crystal & symmetry & functional & calculated minimum direct band gap [eV] \\
\hline
BaB3N4H & Pnma & HSE06 & 3.79 \\
AgZnAlTe3 & C2221 & HSE06 & 2.01 \\